DFT results

r2SCAN gives B6Ba2H4O13 (space group P2_1) a Ba 5p PDOS per atom integrated over occupied states of 5.9, a band center ε_5p − E_VBM of occupied Ba states of -10.35 eV, a H 1s PDOS per atom integrated over occupied states of 0.4, a band center ε_1s − E_VBM of occupied H states of -6.19 eV, a B 2p PDOS per atom integrated over occupied states of 1.1 and a band center ε_2p − E_VBM of occupied B states of -5.38 eV.
r2SCAN predicts that MgScZr2 (space group P4mm) has a Sc 3d PDOS per atom integrated over occupied states of 1.9, a normalized first moment of the occupied Sc 3d projected density of states about EF of -0.87 eV, a Zr 4d PDOS per atom integrated over occupied states of 3.2 and a normalized first moment of the occupied Zr 4d projected density of states about EF of -1.28 eV.
r2SCAN gives Rb4MoF10 (space group Cm) a Rb 4p PDOS per atom integrated over occupied states of 6.0, a band center ε_4p − E_VBM of occupied Rb states of -7.92 eV, a Mo 4d PDOS per atom integrated over occupied states of 2.9, a band center ε_4d − E_VBM of occupied Mo states of -6.08 eV, a F 2p PDOS per atom integrated over occupied states of 5.6 and a band center ε_2p − E_VBM of occupied F states of -2.92 eV.
r2SCAN gives LuO4S5U4 (space group I4/mmm) a U 5f PDOS per atom integrated over occupied states of 2.8, a normalized first moment of the occupied U 5f projected density of states about EF of -1.31 eV, an O 2p PDOS per atom integrated over occupied states of 4.6, a normalized first moment of the occupied O 2p projected density of states about EF of -5.54 eV, a S 3p PDOS per atom integrated over occupied states of 4.6 and a normalized first moment of the occupied S 3p projected density of states about EF of -3.66 eV.
r2SCAN predicts that As3CuLa2O (space group Pnma) has a La 5d PDOS per atom integrated over occupied states of 1.7, a normalized first moment of the occupied La 5d projected density of states about EF of -3.33 eV, a La 4f PDOS per atom integrated over occupied states of 0.2, a normalized first moment of the occupied La 4f projected density of states about EF of -2.70 eV, a Cu 3d PDOS per atom integrated over occupied states of 9.7 and a normalized first moment of the occupied Cu 3d projected density of states about EF of -2.89 eV.
r2SCAN gives K3O6OsSr2 (space group C2/m) a K 3p PDOS per atom integrated over occupied states of 5.9, a band center ε_3p − E_VBM of occupied K states of -13.99 eV, an Os 5d PDOS per atom integrated over occupied states of 5.3, a band center ε_5d − E_VBM of occupied Os states of -3.99 eV, an O 2p PDOS per atom integrated over occupied states of 5.2 and a band center ε_2p − E_VBM of occupied O states of -2.89 eV.
r2SCAN predicts that AuBa2In4Zn3 (space group P-4m2) has an In 5s PDOS per atom integrated over occupied states of 1.5, a normalized first moment of the occupied In 5s projected density of states about EF of -5.35 eV, an In 5p PDOS per atom integrated over occupied states of 2.8 and a normalized first moment of the occupied In 5p projected density of states about EF of -2.26 eV.
r2SCAN gives Ba2SrAu2 (space group P4/mbm) a Ba 5p PDOS per atom integrated over occupied states of 6.0, a normalized first moment of the occupied Ba 5p projected density of states about EF of -14.34 eV, an Au 5d PDOS per atom integrated over occupied states of 9.9 and a normalized first moment of the occupied Au 5d projected density of states about EF of -4.63 eV.
r2SCAN gives FeRh4Zn3 (space group Pmmm) a Fe 3d PDOS per atom integrated over occupied states of 6.4, a normalized first moment of the occupied Fe 3d projected density of states about EF of -3.74 eV, a Rh 4d PDOS per atom integrated over occupied states of 8.6, a normalized first moment of the occupied Rh 4d projected density of states about EF of -2.17 eV, a Zn 3d PDOS per atom integrated over occupied states of 10 and a normalized first moment of the occupied Zn 3d projected density of states about EF of -6.77 eV.
r2SCAN predicts that BaCd2K2O4 (space group C2/m) has an O 2p PDOS per atom integrated over occupied states of 5.3 and a band center ε_2p − E_VBM of occupied O states of -1.14 eV.
r2SCAN predicts that Rh6PtCu (space group C2/m) has a Rh 4d PDOS per atom integrated over occupied states of 8.2, a normalized first moment of the occupied Rh 4d projected density of states about EF of -2.94 eV, a Pt 5d PDOS per atom integrated over occupied states of 8.8, a normalized first moment of the occupied Pt 5d projected density of states about EF of -4.08 eV, a Cu 3d PDOS per atom integrated over occupied states of 9.7 and a normalized first moment of the occupied Cu 3d projected density of states about EF of -2.65 eV.
r2SCAN gives In3La2Sr (space group P4/mmm) an In 5p PDOS per atom integrated over occupied states of 2.2 and a normalized first moment of the occupied In 5p projected density of states about EF of -1.43 eV.
r2SCAN+rVV10 predicts that AcCs3O6Sb2 (space group P-3m1) has a Cs 5p PDOS per atom integrated over occupied states of 5.9, a band center ε_5p − E_VBM of occupied Cs states of -7.33 eV, an Ac 6d PDOS per atom integrated over occupied states of 1.3, a band center ε_6d − E_VBM of occupied Ac states of -2.89 eV, an Ac 5f PDOS per atom integrated over occupied states of 0.6 and a band center ε_5f − E_VBM of occupied Ac states of -2.10 eV.
r2SCAN gives NbFePt4 (space group C2/m) a Nb 4d PDOS per atom integrated over occupied states of 4.1, a normalized first moment of the occupied Nb 4d projected density of states about EF of -3.28 eV, a Fe 3d PDOS per atom integrated over occupied states of 6.5, a normalized first moment of the occupied Fe 3d projected density of states about EF of -3.34 eV, a Pt 5d PDOS per atom integrated over occupied states of 8.9 and a normalized first moment of the occupied Pt 5d projected density of states about EF of -3.64 eV.
r2SCAN predicts that calcium vanadate fluorapatite (Ca5V3O12F) has a V 3d PDOS per atom integrated over occupied states of 3.0, a band center ε_3d − E_VBM of occupied V states of -2.77 eV, an O 2p PDOS per atom integrated over occupied states of 5.0, a band center ε_2p − E_VBM of occupied O states of -1.66 eV, a F 2p PDOS per atom integrated over occupied states of 5.8 and a band center ε_2p − E_VBM of occupied F states of -2.45 eV.
r2SCAN predicts that K2O4SiZn (space group Pca2_1) has a K 3p PDOS per atom integrated over occupied states of 6.0, a band center ε_3p − E_VBM of occupied K states of -12.07 eV, a Zn 3d PDOS per atom integrated over occupied states of 9.9, a band center ε_3d − E_VBM of occupied Zn states of -3.95 eV, a Si 3p PDOS per atom integrated over occupied states of 0.9 and a band center ε_3p − E_VBM of occupied Si states of -3.53 eV.
r2SCAN+U predicts that Ba2Cr2CsF11 (space group I4/mmm) has a F 2p PDOS per atom integrated over occupied states of 5.7 and a band center ε_2p − E_VBM of occupied F states of -3.41 eV.
r2SCAN gives NSb3Sc5 (space group P6_3/mcm) a N 2p PDOS per atom integrated over occupied states of 4.2 and a normalized first moment of the occupied N 2p projected density of states about EF of -4.14 eV.
r2SCAN predicts that Al5FeTi (space group P4/mmm) has a Ti 3d PDOS per atom integrated over occupied states of 3.1, a normalized first moment of the occupied Ti 3d projected density of states about EF of -2.04 eV, a Fe 3d PDOS per atom integrated over occupied states of 7.2, a normalized first moment of the occupied Fe 3d projected density of states about EF of -2.02 eV, an Al 3p PDOS per atom integrated over occupied states of 2.2 and a normalized first moment of the occupied Al 3p projected density of states about EF of -3.91 eV.
r2SCAN+rVV10 gives Cu2HgSSiTe3 (space group Cm) a Cu 3d PDOS per atom integrated over occupied states of 9.8, a band center ε_3d − E_VBM of occupied Cu states of -2.33 eV, a Hg 5d PDOS per atom integrated over occupied states of 10, a band center ε_5d − E_VBM of occupied Hg states of -7.48 eV, a Si 3p PDOS per atom integrated over occupied states of 2.4 and a Te 5s PDOS per atom integrated over occupied states of 1.8.
r2SCAN+rVV10 predicts that BrHINa (space group Cm) has a H 1s PDOS per atom integrated over occupied states of 0.7, a band center ε_1s − E_VBM of occupied H states of -5.39 eV, an I 5p PDOS per atom integrated over occupied states of 5.4, a band center ε_5p − E_VBM of occupied I states of -0.86 eV, a Br 4p PDOS per atom integrated over occupied states of 5.5 and a band center ε_4p − E_VBM of occupied Br states of -1.91 eV.
r2SCAN+rVV10 gives Sb3Sr2 (space group P2_1/c) a Sb 5s PDOS per atom integrated over occupied states of 1.8, a band center ε_5s − E_VBM of occupied Sb states of -8.98 eV, a Sb 5p PDOS per atom integrated over occupied states of 4.0 and a band center ε_5p − E_VBM of occupied Sb states of -2.23 eV.
r2SCAN gives NiSnZr2 (space group P2_1/m) a Sn 5p PDOS per atom integrated over occupied states of 3.2 and a normalized first moment of the occupied Sn 5p projected density of states about EF of -2.69 eV.
r2SCAN gives Co3CuLa4 (space group Pmm2) a La 5d PDOS per atom integrated over occupied states of 2.4, a normalized first moment of the occupied La 5d projected density of states about EF of -1.94 eV, a La 4f PDOS per atom integrated over occupied states of 0.2, a normalized first moment of the occupied La 4f projected density of states about EF of -1.53 eV, a Co 3d PDOS per atom integrated over occupied states of 7.9 and a normalized first moment of the occupied Co 3d projected density of states about EF of -1.86 eV.